Computed values

When O at the Cu(111)/Ta-terminated rock-salt TaN(111) coincidence interface (interfacial solute density of one atom per 0.72 nm², 13:9 surface cells in coincidence at 13.9°, TaN side strained by -2.3% and -2.3%) is calculated with RPBE (remark: the same calculation in r2SCAN missed its lab check; an idealized interface, with no sites tried inside the TaN; the partner has distorted; the conductor would break within itself first), the Δ(2γ_int) per solute atom in the Rice-Wang model, solute on the Cu fracture surface (negative = embrittling) is 1.03 eV. We ran DFT-PBEsol on fcc Cu symmetric tilt Σ5 (210)/[001] GB with O solute (one impurity atom per 0.86 nm²) (remark: only its sign in r2SCAN was checked against measurements) and found that its ΔW_sep per solute atom (Rice-Wang), solute at the most stable site of either fracture surface, negative for embrittlement is -1.07 eV. We ran DFT-r2SCAN on Ni-substituting Ti at the [001] symmetric tilt Σ5 (310) grain boundary in CsCl-type NiAl (one impurity atom per 0.78 nm²) (remark: not checked against measurements; the host has moments that may be an artifact) and found that its Rice-Wang change in cleavage work per impurity atom (negative when embrittling), impurity left in place on cleavage is 0.41 eV, its change in ideal work of separation per area, solute remaining where cleavage leaves it is 0.08 J m-2 and its free-surface segregation energy ΔE_seg^FS in NiAl, relative to the solute on a substitutional bulk site, with the solute where cleavage leaves it (negative = segregation favored) is -1.25 eV. When Ti at the Σ7 (0001) twist grain boundary in hcp Ru (one impurity atom per 1.33 nm²) is calculated with RPBE (remark: only its sign in r2SCAN was checked against measurements), the ΔW_sep per solute atom (Rice-Wang), solute at the most stable site of either fracture surface, negative for embrittlement is -0.09 eV.